At the LAK on r2SCAN geometries level, a Zn atom (bonded to 4 O; 2.53 Å from the defect) at interstitial H (charge +1; as a hydroxyl; nearest metals Ga at 2.4 Å, Zn at 2.5 Å, Ga at 2.7 Å, Ga at 3.4 Å and Zn at 3.5 Å) in amorphous InGaZnO4 with a low mass density of 5.24 g cm⁻³ (remark: such values missed their lab check; a learned potential made the glass; the sign means little, as η is near 1) shows a QCC C_Q for Zn-67 of 17.5 MHz.
According to r2SCAN molecular dynamics, one impact of a neutral 14.3 eV Xe atom on clean (111) surface of platinum (incident at 45° from the normal, on a line that passes 1.09 Å from Pt at the top and 1.00 Å from Pt at the top, slab at 0 K, depths below the host's highest atom, negative above it) (remark: one trajectory, not a mean) has an E_kin of the slab at 317.7 fs of 2.63 eV.
At the BEEF-vdW on rescaled rev-vdW-DF2 geometries level, Pt in place of one Si atom 0.6 Å below the Si-terminated hexagonal MoSi2(10-11) surface (remark: the same calculation in rev-vdW-DF2 missed its lab check on pure metals) shows a ΔE_sub (Pt from Pt(s), Si to Si(s)) of 0.19 eV and a ΔE_seg (this site minus the equivalent site at 4.5 Å depth) of -1.23 eV.
According to r2SCAN meta-GGA, the Σ13 (510)[001] symmetric tilt grain boundary in bcc Nb has a minimum Nb-Nb distance of 2.61 angstrom.
At the PBEsol on r2SCAN geometries level, Ta migration by the vacancy mechanism in Ta2N (space group P-31m) (self-diffusion) (remark: not checked against measurements; activation energies built on it missed their lab check) shows an activation energy for migration within the (001) plane of 3.68 eV and an upper-bound activation energy for migration in three dimensions of 4.35 eV.
According to transition-state theory with Eckart tunneling on PW6B95-D3(BJ)//ωB97X-D3(BJ), WF6 + CH3OH → W(CH3O)F5 + HF (gas-phase protonolysis) (remark: the same calculation in ωB97M-V missed its lab check on rates) has a log10 k at 100 °C (high-pressure limit, k in cm³ molecule⁻¹ s⁻¹) of -21.6, a log10 k at 200 °C (high-pressure limit, k in cm³ molecule⁻¹ s⁻¹) of -20.0, a log10 k at 300 °C (high-pressure limit, k in cm³ molecule⁻¹ s⁻¹) of -18.9 and a log10 k at 400 °C (high-pressure limit, k in cm³ molecule⁻¹ s⁻¹) of -18.1.
At the r2SCAN meta-GGA level, Al at an W site in a-Ni55W45 (mean over sites) (remark: a learned potential made the glass) shows a Bader charge on the Al atom of 1.84 e, a volume of the Bader basin of Al of 6.0 Å3, a m_Al of 0.0 μ_B and a nearest-neighbor distance of Al of 2.38 angstrom.
At the B2GP-PLYP-D3(BJ)//ωB97X-D3(BJ) level, gaseous Ir(thd)(CO) (name: carbonyl(2,2,6,6-tetramethyl-3,5-heptanedionato)iridium) (remark: not checked against measurements) shows an ionisation energy (vertical) of 7.58 eV, an ionization energy (adiabatic) of 7.48 eV, an EA_vert of 1.36 eV, an adiabatic electron affinity of 1.78 eV and an anion VDE of 2.59 eV.
According to r2SCAN meta-GGA, V substituting for Au at the (111) coherent twin boundary in Au (gold) (space group Fm-3m) (remark: not checked against measurements; an electronic state is unsure) has a segregation energy at the site closest to the fault plane (negative = bound) of 0.066 eV and a segregation energy at the lowest-energy site near the fault (negative = bound) of 0.010 eV.
According to PBEsol + Landauer transport, a symmetric Σ5 [001] tilt grain boundary on the (310) plane of CsCl-type RuAl containing Ti in place of Al (1.18 solute atoms per nm²) (remark: the same calculation in r2SCAN missed its lab check on pure metals' clean boundaries; the solute hardly binds there; the solute's site lies off the boundary plane; may not be converged) has a solute-induced increase in specific grain boundary resistance of 0.030 fΩ m², a specific resistance of 2.28 fΩ m², an average electron reflection coefficient of 74.9 % and an area-normalised Landauer conductance, G/A of 0.3292 ×10¹⁵ S/m².
At the PBE0-D3(BJ) level, the gas-phase reaction [Al(NEt2)3]2 → 2 Al(NEt2)3 (remark: not checked against measurements) shows a 298 K dissociation enthalpy of 189.4 kJ/mol and a reaction entropy at 298 K and 1 bar of 277 J/(mol K).
At the HSE06 on r2SCAN geometries level, an O atom (bonded to 1 In, 1 Ga and 1 Zn; to 1 In, 1 Ga and 2 Zn without the defect; 3.96 Å from the defect) at interstitial H (charge -1; as H on metal; nearest metals Ga at 1.6 Å, Ga at 1.7 Å, Ga at 2.9 Å, Ga at 3.1 Å and Ga at 3.2 Å) in a-In–Ga–Zn–O with cation ratio In:Ga:Zn = 1:4:1 (remark: such values missed their lab check; a learned potential made the glass; usually not the lowest form at this charge) shows a NQCC C_Q for ¹⁷O of 6.63 MHz.
According to r2SCAN meta-GGA, the complex formed by the hydrogen interstitial and nitrogen incorporated on the oxygen sublattice in hexagonal lanthanum oxide (space group P-3m1) (charge 0, at a 6-fold site of O, C3v symmetry, local vibrational mode: the 2nd highest of 2, a bend or wag of H across its bond to N, 2-fold degenerate) has a H→D isotope shift of the defect's harmonic vibrational frequency of -227.5 1/cm and a ν(H)/ν(D) (harmonic, H → D at the defect) of 1.393.
According to r2SCAN+rVV10, Pb-doped tetragonal (P42/nmc) Hf0.5Zr0.5O2 with Pb on 9.38% of cation sites and compensating vacancies on 4.69% of O sites (stress-free, one quasi-random Zr15Hf14Pb3O61 cell) (remark: not checked against measurements; the tetragonal cell is distorted, and is tetragonal only on average) has a shortest cell edge in the pseudocubic setting of 5.104 angstrom, an intermediate pseudo-cubic cell parameter of 5.145 angstrom and a longest pseudocubic lattice parameter of 5.206 angstrom.
At the r2SCAN meta-GGA level, an In atom (neighbours O at 2.12, 2.12, 2.13, 2.21 and 2.21 Å; nearest metal In at 3.15 Å; 2.12 Å from the defect) at an O vacancy (charge +1; the missing O was bonded to 2 In and 1 Ga; nearest metals In at 1.8 Å, In at 2.1 Å, Ga at 2.6 Å, Ga at 3.2 Å and Ga at 3.4 Å) in non-crystalline In-Ga oxide of metal composition In:Ga = 2:1 (remark: not checked against measurements; a learned potential made the glass; this method's Ga and In couplings were 30 to 70% too small in two measured radicals; the isotropic part lacks core polarization; this form is never the stable one in HSE06) shows an A_iso(¹¹⁵In) of 411 MHz, a ¹¹⁵In hyperfine coupling tensor principal component (smallest in magnitude) of 378 MHz, a middle eigenvalue of the In-115 hyperfine matrix (ordered by magnitude) of 382 MHz and a ¹¹⁵In HFCC (largest-magnitude principal component) of 473 MHz.
According to ωB97M-V//ωB97X-D3(BJ), the unimolecular decomposition SiF2(OSiH3)⁻ → SiH3O + SiF2⁻ in vacuum (remark: not checked against measurements) has an energy of dissociation at 0 K of 5.59 eV.
According to HSE06 + one-dimensional multiphonon theory, As on O's site in β-Ga2O3 (space group C2/m) (on the O site with 3 Ga neighbours at a mean 1.91 Å, net spin 0 μB at charge +3 and 1 μB at charge +2, in a metastable form at charge +3) (remark: it has rearranged away from the named sites; one charge is never the lowest (negative U); from an extrapolated curve; near or past the s-wave limit, so it only shows fast capture; such values missed their lab check badly, and real capture can be far faster) has an electron capture cross section by direct multiphonon emission at 300 K for the defect in charge state +3 of 1.6e-13 cm², an electron capture cross section by direct multiphonon emission at 150 K for the defect in charge state +3 of 3.4e-13 cm², an electron capture cross section by direct multiphonon emission at 450 K for the defect in charge state +3 of 9.7e-14 cm², an electron trapping coefficient at 300 K via direct multiphonon emission, trap charge state +3 prior to capture of 3.6e-06 cm³/s and an apparent activation energy for thermally activated electron capture, from σn(T) near 300 K, capture at charge +3 of -0.03 eV.
At the r2SCAN on HSE06 geometries level, interstitial oxygen in cubic yttrium oxide (charge +1, spin 1/2, about C1 symmetry, nucleus: O with 1 O at 1.32 Å and 3 Y at 2.31 to 2.60 Å, 1.32 Å from the atom with the most spin) (remark: the sign means little, as η is near 1) shows a ¹⁷O nuclear quadrupole coupling e²Qq/h of -15.0 MHz.
According to HSE06 on r2SCAN geometries, a Ga atom (neighbours O at 1.83, 1.83 and 1.87 Å; nearest metal Zn at 2.88 Å; 1.66 Å from the defect) with the most spin in its sphere at an O vacancy (charge +1; the missing O was bonded to 1 Ga and 2 Zn; nearest metals Ga at 1.7 Å, Zn at 1.9 Å, Zn at 2.8 Å, Ga at 3.3 Å and Zn at 3.4 Å) in amorphous In-Ga-Zn oxide (In:Ga:Zn = 1:1:4) (remark: not checked against measurements; a learned potential made the glass; this method's Ga and In couplings were 30 to 70% too small in two measured radicals; the isotropic part lacks core polarization; this form is never the stable one in HSE06) has a ⁶⁹Ga Fermi-contact hyperfine constant of 1305 MHz, a smallest-magnitude principal value of the ⁶⁹Ga hyperfine tensor of 1237 MHz, an intermediate-magnitude principal value of the ⁶⁹Ga hyperfine tensor of 1239 MHz and a largest-magnitude principal value of the ⁶⁹Ga hyperfine tensor of 1437 MHz.
According to LAK + defect scattering theory, off-center substitutional C at the Ta site in Ta2Si (ditantalum silicide) (space group I4/mcm) (remark: not checked against measurements; spin-orbit coupling would change it) has a direction-averaged residual resistivity per atomic percent in the dilute limit of 63.4 μΩ cm per at.%.
At the optB88-vdW//r2SCAN+rVV10 level, the reaction N-H* + Ge2H6 → N-GeH3* + GeH4 on amorphous Si3N4 with 4.3 NH2 and 4.3 NH per nm² (1.16 nm² cell) (remark: r2SCAN+rVV10 missed its lab check on barriers; its edge-sharing tetrahedra may be unusually reactive; one patch of a glass that a learned potential made; the slab has a lower form) shows a ΔE‡ (from the adsorbed state) of 1.40 eV and a transition-state energy referenced to the reactants at infinite separation of 0.84 eV.
At the HSE06 on r2SCAN geometries level, the P63mc phase of ZnO incorporating 1.2×10²¹ Ga atoms per cm³ in place of 2.78% of its Zn atoms (periodic array of neutral dopants, at the undoped r2SCAN lattice, no spin-orbit coupling) (remark: this method missed its lab check) shows a calculated band gap change of the undoped host at the same electron concentration in a jellium background of -0.136 eV, a blue shift of the absorption edge of the undoped host at the same electron concentration in jellium of 1.223 eV, an electron optical effective mass (undoped host, same electron concentration, jellium background) of 0.437 mₑ and an unscreened Drude plasma energy with the dopants replaced by jellium at the same free-electron density of 1.93 eV.
According to r2SCAN meta-GGA, vacancy-assisted diffusion of substitutional antimony on silicon sites in diamond cubic silicon (space group Fd-3m) (path: the lowest for long-range travel, charge +1) (remark: a rival form or path lies close; this method missed its lab check) has a strain derivative of the migration barrier for biaxial strain in the (001) plane (tensile positive), minimum over orientations of -83 meV/%, a highest slope of migration energy vs. tensile biaxial strain in the (001) plane among hop orientations of 64 meV/%, a min. dE_m/dε over orientations (uniaxial stress ∥ [110], tensile ε > 0) of -40 meV/% and a max. dE_m/dε over orientations (uniaxial stress ∥ [110], tensile ε > 0) of 73 meV/%.
At the TASK on r2SCAN geometries level, β-Ga2O3 (C2/m) containing Si_Ga defects at 6.3×10²⁰ cm⁻³ (1.67% of all Ga sites) (periodic array of neutral dopants, site beside 4 O, at the undoped r2SCAN lattice, no spin-orbit coupling) (remark: not checked against measurements) shows a ratio of free-electron concentration to dopant concentration of 1.
According to rev-vdW-DF2//r2SCAN+rVV10, the ligand transfer F* + SiCl4 → Cl* + SiFCl3, which hands Cl to a top Hf atom (originally bonded to 5 F and 3 O; already with 1 Cl in place of as many F) on fluorinated monoclinic HfO2(-111), with 18.3 F per nm² (1.31 nm² cell) (remark: r2SCAN+rVV10 missed its lab check on barriers; a higher saddle may lie on the way; the starting surface has a lower form; the surface is metastable, as it has a lower form) has a ΔE‡ relative to the adsorbed state of 1.34 eV, an energy of the TS referenced to the separated reactants of 0.99 eV, a barrier for the reverse step, starting from the adsorbed products of 0.47 eV and an overall activation barrier including product desorption (maximum energy increase from any state to a subsequent one) of 1.52 eV.
At the rev-vdW-DF2 level, breakdown of Ti(NH2)Cl4 already adsorbed on N/Ti-terminated TiN(100) into TiCl4* and NH2* shows a Ti-N bond length in the transition state (breaking bond) of 2.95 angstrom, a transition-state imaginary-mode wavenumber with immobile slab atoms, sign dropped of 167 1/cm, a q_Bader(ads) at the TS of -1.26 e and a ΔE_ZPE‡ for the forward reaction of -0.01 eV.
At the DD-RSH-CAM level, vanadium (V, which isn't a vacancy) on Zr's site in Pb2ZrTiO6 (space group R3m) (remark: this method missed its lab check) shows a q_max (stable charge states) of 1 e.
At the optB88-vdW//rev-vdW-DF2 level, SiF2CH3 adsorbed on Si-terminated TiSi2(111) (Strukturbericht C54) (remark: the same calculation in rev-vdW-DF2 missed its lab check) shows a formation energy ΔEf with respect to gaseous CH4, SiH4, HF and H2 of -2.92 eV.
At the transition-state theory on r2SCAN+rVV10 (no better than guessing on published processes) level, the initial uptake of MoCl5 after the inhibitor butanethiol (100 Pa; a layer with a one-molecule gap in each cell wherever it stays) on bare TiN(100) against amorphous SiO2 terminated by 4.1 OH per nm² (precursor at 10 Pa) (remark: this method missed its lab check on sticking probabilities; first steps on ideal surfaces, not a film's selectivity; one patch of a glass that a learned potential made; the limits are for a further step that takes 1 s or no time; the slab has a lower form; this approach missed its lab check on selectivity; uptake on SiO2 may be too low; uptake on TiN(100) is rough) shows a lower limit of the base-10 logarithm of the rate of uptake on TiN(100) relative to that on SiO2 at 250 °C of -6.0, a lower limit of the base-10 logarithm of the rate of uptake on TiN(100) relative to that on SiO2 at 400 °C of -4.8, a lower limit of the base-10 logarithm of the rate of uptake on TiN(100) relative to that on SiO2 at 550 °C of -4.0, an upper limit of lg(R_TiN(100)/R_SiO2) at T = 250 °C of 0.2, an upper limit of lg(R_TiN(100)/R_SiO2) at T = 400 °C of 0.1 and an upper limit of lg(R_TiN(100)/R_SiO2) at T = 550 °C of 0.0.
At the rev-vdW-DF2 level, the reaction Al(CH3CH(CH3)O)(C2H5)2* → Al(CH3CH(CH3)O)(C2H5)* + C2H5* on Al-terminated γ-TiAl(110) (remark: this method puts whole depositions too far uphill) shows a reaction energy with each species adsorbed separately of -0.04 eV.
According to rev-vdW-DF2 with HSE06 band edges, arsenic incorporated on the phosphorus sublattice in zinc-blende boron phosphide (with the pure elements as reservoirs) (remark: not checked against measurements) has a defect formation energy with EF halfway between the VBM and CBM of 0.91 eV and a ground-state defect charge for EF − EV = Eg/2 of 0.00 e.
At the r2SCAN meta-GGA level, antipolar orthorhombic (Pbca) ZrO2 with Sr on 6.25% of the cation sites and compensating vacancies on 3.12% of the O sites, with the dopants filling adjacent cation planes in turn, normal to the polar phase's c axis (stress-free, Zr30Sr2O62 cell) (remark: not checked against measurements) shows a shortest cell edge in the pseudocubic setting of 5.074 angstrom, an intermediate pseudo-cubic cell parameter of 5.150 angstrom and a longest pseudocubic lattice parameter of 5.281 angstrom.